First-principles data

Compound & Space group & System & Functional & Remark & Result \\
\hline
Ni4PtHf & F-43m, #216 & neutral Hf vacancy (VHf), 24-atom cell, from the pure elements & SevenNet-l3i5 (machine-learned potential) & - & defect formation enthalpy ΔH_f 4.90 eV \\
MgCa2O3 & Immm, #71 & (001) facet, 4.9 Å film & r2SCAN & - & surface energy σ 1.73 J m-2 \\
Al2MoTi3 & P-3m1, #164 & - & MS0 & - & mean density of states in a window of roughly ±0.2 eV centred on E_F 0.378 states/eV per atom \\
FrLiZnPo2 & I-4m2 & - & SG4 & doubtful: it includes the strain energy of another functional's geometry & ΔE_f -0.61 eV per atom \\
Ni3Sn-type Pt3U & - & - & PBEsol+SOC & doubtful & magnetization M 0.21 μB/atom \\
PuSe & Pm-3m, #221 & neutral Pu vacancy (VPu), 32-atom cell & PBEsol & - & mean density of states in a window of roughly ±0.4 eV centred on E_F 2.222 states/eV per atom; degree of spin polarisation around E_F 94.93 %; net magnetic moment of the simulation cell (spin only) 87.36 μB; highest spin moment of any atom 5.223 μB \\
Al3AgBa & I4mm, #107 & neutral Ba vacancy (VBa), 25-atom cell & r²SCAN+SOC & - & mean density of states in a window of roughly ±0.4 eV centred on E_F 0.431 states/eV per atom \\
SrMgZn & P4/nmm & (101) surface, 7.9 Å film & HSE03 & doubtful: it includes the strain energy of another functional's geometry & surface energy σ 0.69 J m-2 \\